Simulation summary

Task: estimate the harmonic transition-state theory on rev-vdW-DF2 result for the step in which adsorbed MoO2(C2H5)F and adsorbed H react to give adsorbed MoO2F and adsorbed C2H6 on Mo(110) (remark: this method missed its lab check on barriers; the saddle is only one stage's, and another may be higher; DFT didn't follow the whole path).
Answer: log10 of the forward rate coefficient in s⁻¹ per surface site at 200 °C, for unit coverages of the reactants 5.4, log10 of the forward rate coefficient in s⁻¹ per surface site at 300 °C, for unit coverages of the reactants 6.8, log10 of the forward rate coefficient in s⁻¹ per surface site at 400 °C, for unit coverages of the reactants 7.8 and common logarithm of the rate constant of the back reaction in s⁻¹ per site, at 300 °C and unit coverages 7.6

Q: What does harmonic transition-state theory on optB88-vdW//rev-vdW-DF2 give for H loss from cyclo[CH2CH2CH2CH2CH2CH2]* to the surface, giving cyclo[CH2CH2CH2CH2CH2CH]* + H*, on Ru(10-15) (remark: the same calculation in rev-vdW-DF2 missed its lab check on barriers)?
A: The log10 k_fwd (s⁻¹) at 200 °C is 9.4, the log10 k_fwd (s⁻¹) at 300 °C is 9.9, the log10 k_fwd (s⁻¹) at 400 °C is 10.3, the common logarithm of the rate constant of the back reaction in s⁻¹ per site, at 300 °C and unit coverages is 6.9 and the base-10 logarithm of the reactive sticking coefficient at 300 °C is 0.0.